| compound | symmetry | functional | directionally averaged hole effective mass (harmonic mean) [mₑ] |
|---|---|---|---|
| Al<sub>3</sub>B<sub>2</sub>P<sub>3</sub>As<sub>2</sub> | R3m | DFT (r2SCAN) | 0.349 |